Calculated properties

transition state for diffusion of F into the stepped Mo(321) surface, F coverage 1.8 atoms/nm², between the most stable surface site and the most stable subsurface site up to 2.15 Å deep by rev-vdW-DF2 => greatest distance moved by a host atom 0.73 angstrom, strain energy in the host matrix 2.20 eV
transition state for N diffusion into W(110), adsorbed nitrogen at 5.3 atoms per nm² (3 per cell), only the most loosely bound atom going subsurface, between its most favorable sites on the surface and at most 2.15 Å below it by rev-vdW-DF2 => maximum displacement d_max of any host atom in response to all N in the supercell 0.72 angstrom, lattice distortion energy of the host per cell, induced by all N atoms together 2.78 eV
transition state for diffusion of B into the Si-terminated C54-TiSi2(111) surface, axes a < b < c, 1.5 B atoms/nm², between its most stable site on the surface and that up to 2.15 Å deep by rev-vdW-DF2 (remark: the clean surface is partly reconstructed) => greatest distance moved by a host atom 1.51 angstrom, strain energy in the host matrix 1.66 eV
atomic nitrogen on Rh(111), most favorable site, 1.8 N atoms nm⁻² by rev-vdW-DF2 => greatest distance moved by a host atom 0.10 angstrom, strain energy in the host matrix 0.19 eV
O at a subsurface interstitial site of the Al/Co-terminated CoAl(110) surface, O coverage of 1.5 atoms/nm², most favorable site at most 2.15 Å beneath the surface by rev-vdW-DF2 => greatest distance moved by a host atom 0.62 angstrom, strain energy in the host matrix 1.05 eV
transition state for O diffusion into Ru(10-10), oxygen coverage 1.4 nm⁻², connecting the most favorable sites at most 2.15 Å and 2.15–4.3 Å beneath the surface by rev-vdW-DF2 => greatest distance moved by a host atom 0.49 angstrom, strain energy in the host matrix 2.25 eV
hydrogen atom adsorbed on the Si termination of CoSi2(111), 5 H adatoms per cell (10.1 nm⁻²), the most weakly bound one in its preferred site while the rest remain adsorbed by rev-vdW-DF2 => maximum displacement d_max of any host atom in response to all H in the supercell 0.13 angstrom, lattice distortion energy of the host per cell, induced by all H atoms together 0.40 eV
atomic B on the Ni/Si-terminated NiSi(111) surface, axes b < a < c, 1.3 B atoms/nm², most stable site by rev-vdW-DF2 => greatest distance moved by a host atom 0.30 angstrom, strain energy in the host matrix 0.34 eV